First-principles data

## diamond cubic Si, B–vacancy defect pair (B(Si)–Vac(Si)), charge -1, spin 1, about C3v symmetry, nucleus: Si with 4 Si at 2.36 to 2.37 Å, 2.37 Å from the atom with the most spin, mean of 6 alike
DD-PBE0 on HSE06 geometries results
spin density integrated over the atom's Voronoi cell: 0.048 electrons